Simulation summary

## the reaction Al(CH3)2* + CoCl2* → Al(CH3)2Cl* + CoCl* on Co(0001)
harmonic transition-state theory on r²SCAN+rVV10//rev-vdW-DF2 results
remark: the same calculation in rev-vdW-DF2 missed its lab check on barriers; the path may rise further; only an estimate, as no saddle converged; a reactant or product has no intact minimum; further bonds break past the saddle
log10 of the forward rate constant in s⁻¹ (200 °C, per site at unit coverages): 9.1
log10 of the forward rate constant in s⁻¹ (300 °C, per site at unit coverages): 9.7
log10 of the forward rate constant in s⁻¹ (400 °C, per site at unit coverages): 10.1

## Ge(111), with one H on each top Ge atom, etch step (*Ge)SiH2F + HCl(g) → *GeH + SiH2ClF(g) (HCl breaking the last Si-Ge back bond), 1.25 nm² cell
HSE06-D3(BJ)//r²SCAN+rVV10 results
remark: its k-points omit Γ, so the gap may be too wide
lowest unoccupied level of the slab (after the step, with any gaseous product gone, relative to vacuum): -3.06 eV